DFT results

Task: estimate the PET-OMAD-S (machine-learned potential) result for NbRu5 (P-62m).
Answer: volume 14.0 Å³ per atom

Q: What does hybrid DFT (HSE06) give for Ba$_2$TiSnS$_6$ (Fm$\bar{3}$m, #225)?
A: The volume is 23.6 Å³ per atom.